First-principles data

PBE run on rhombohedral Bi (R-3m) finished: bulk modulus = 30 GPa [lab value: bulk modulus = 30.973 GPa (298 K, isothermal)]